Calculated properties

When Hf2Zr4Ni5Ru (I4mm) is calculated with HSEsol, the DOS near E_F (about ±0.4 eV) is 0.693 states/eV per atom.

We ran r2SCAN+SOC on ordered Hf0.5Zr0.5V5 (C2/m) (+1.6% equibiaxial strain in (001)) and found that its DOS near E_F (about ±0.4 eV) is 1.554 states/eV per atom.